First-principles data

PtCo2Zr2 (P4/mbm, no. 127) | DFT (r2SCAN) | reflectance at a wavelength of 450 nm: 54 % | reflectance at a wavelength of 550 nm: 54 % | reflectance at a wavelength of 633 nm: 56 % | reflectance at a wavelength of 650 nm: 57 %
BiIrMg4 (C2/c, no. 15) | DFT (r2SCAN) | enthalpy of formation: -0.27 eV per atom
BaCuCrTe3 (P21/m) | r2SCAN+rVV10 shifted to the HSE06 gap | calculated absorption edge offset above E_g: 0.20 eV | E_onset (direct absorption, α = 10/μm): 1.65 eV | 589 nm absorption coefficient due to k-conserving transitions: 23 per μm | ideal solar cell efficiency for a 0.5 μm thick absorber with direct absorption only: 15.8 %
AuAg3O2 (R-3m, no. 166) | DFT (r2SCAN) | volume per atom: 17.8 A^3/atom